First-principles data

c-Si, gold–boron complex (Au(Si)–B(Si)), charge +1, spin 1/2, about C3v symmetry, nucleus: Si with 4 Si at 2.35 to 2.36 Å, 5.74 Å from the atom with the most spin, mean of 3 alike by r²SCAN on HSE06 geometries (remark: sensitive to the k-mesh) → ∫(ρ↑ − ρ↓) dV over the atom's Voronoi cell 0.012 electrons
Li-Au-Sn compound LiAuSn in P6_3/mmc, hexagonal, r2SCAN structure by PBEsol + Boltzmann transport with a constant relaxation time (remark: the same calculation in r2SCAN missed its lab check on Hall coefficients for a constant mean free path) → low-field ordinary Hall constant at 295 K for a field applied along the a direction (positive if hole-like) 1.68 ×10⁻¹⁰ m³/C, low-field ordinary Hall coefficient RH at 295 K for B ∥ c 3.21 ×10⁻¹⁰ m³/C, 295 K ordinary Hall coeff. (low field, avg. over directions, − for electrons, + for holes) 2.19 ×10⁻¹⁰ m³/C
reaction Ru(dmbd)(CO)* → Ru(CO)* + dmbd* on Ru(10-11), dmbd: 2,3-dimethylbutadiene by rev-vdW-DF2 (remark: this method puts whole depositions too far uphill) → reaction energy E_rxn, non-interacting separate adsorbates -0.06 eV
Cu2O(111) surface without adsorbates, reaction SiMe3(NMe2) → SiMe3* + NMe2* (dissociative adsorption), 1.24 nm² cell by r²SCAN+rVV10 (remark: the reference surface relaxed to a lower form) → zero-point energy correction to the activation energy from the adsorbed state -0.03 eV, zero-point correction to ETS, with the separated reactants as the zero of energy -0.03 eV, ZPE contribution to the adsorption energy of the precursor state before reaction -0.01 eV, zero-point vibrational energy (ZPVE) correction to the reaction energy of the product relative to the separated reactants -0.02 eV
3C-GaP, substitutional yttrium impurity at the gallium site, neutral by DFT-PBEsol (remark: from a small supercell, whose images affect the defect strongly) → distance between Y and its 4 nearest P neighbours 2.62 Å, longitudinal force constant ΦL(Y–P) for the 4 P atoms nearest to Y 7.8 eV/Å²
amorphous In-Ga-Zn-O (In:Ga:Zn = 1:3:6), O atom (bonded to 1 In and 3 Zn; 3.45 Å from the defect) at interstitial H (charge -1; as H on metal; nearest metals Ga at 1.7 Å, Zn at 1.8 Å, Ga at 2.2 Å, Ga at 2.6 Å and In at 3.5 Å) by DFT-r2SCAN (remark: such values missed their lab check; a learned potential made the glass; usually not the lowest form at this charge) → oxygen-17 quadrupolar coupling C_Q 2.72 MHz, η (EFG) 0.27
amorphous InGaZnO4 generated with a cooling rate of 270 K/ps, O atom (neighbours Ga at 1.86 Å (which has 4 O), Zn at 1.90 Å (4 O), In at 2.10 Å (4 O); 2.7 Å from the defect) at an O vacancy (charge +1; the missing O was bonded to 2 In and 1 Zn; nearest metals Zn at 1.9 Å, In at 2.2 Å, In at 2.5 Å, Zn at 2.8 Å and Zn at 3.1 Å) by LAK on r²SCAN geometries (remark: a learned potential made the glass; this form is never the stable one in HSE06) → s-like net spin within the atom's PAW radius 0.007 electrons, p component of the local spin magnetization in the PAW sphere 0.058 electrons
clean (100)-oriented TiN surface, C atom (bonded to 2 H and 2 C; one of 2 alike) of intact adsorbed BuNH2, coverage 0.86 per nm² by r²SCAN+rVV10 → C–H bond length 1.10 Å, bond distance R(C–C) 1.52 Å, vertical offset Δz from the highest non-H atom of the pre-adsorption surface 3.4 Å
polar orthorhombic ZrO2 (space group 29) with cation-site Ca at 3.12% and compensating O vacancies on 1.56% of the O sublattice, (111) film at -2% biaxial strain, one quasi-random Zr31CaO63 cell, uniform polarization reversal through the tetragonal structure by DFT (LDA) (remark: not checked against measurements) → polarization reversal barrier 26.9 meV per formula unit, energy of the switched state referenced to the as-built state, dopants staying on the same sites 18.9 meV per formula unit, Ps along c (ΔP/2) 53.1 μC/cm²
the gas-phase reaction GaH2(OiPr) → GaH2(OH) + propene by transition-state theory on CCSD(T)//PBE0-D3(BJ) (remark: not checked against measurements) → log10 of the HPL rate constant k∞ in s⁻¹ at 200 °C -15.3, log10 of the HPL rate constant k∞ in s⁻¹ at 300 °C -10.2, log10 of the HPL rate constant k∞ in s⁻¹ at 400 °C -6.5
wz-Al0.67Sc0.33N with a cation-site Y concentration of 8.33%, (0001) film at 0% biaxial strain, one quasi-random Al28Sc16Y4N48 cell, single domain by DFT-PBEsol (remark: the same calculation in r2SCAN+rVV10 missed its lab check) → out-of-plane d33,f of a substrate-clamped film 16.28 pm/V
oxygen vacancy in amorphous indium–gallium–zinc oxide (In:Ga:Zn atomic ratio 1:1:4), 156-atom sample no. 3 by HISS + transition-state theory with r²SCAN prefactors (remark: a learned potential made the glass; not checked against measurements; the highest saddle's energy is only estimated) → log10 of the defect diffusivity in cm²/s, charge +2, 100 °C -23.6, log10 of the defect diffusivity in cm²/s, charge +2, 200 °C -18.9, log10 of the defect diffusivity in cm²/s, charge +2, 300 °C -15.8, log10 of the defect diffusivity in cm²/s, charge +2, 400 °C -13.7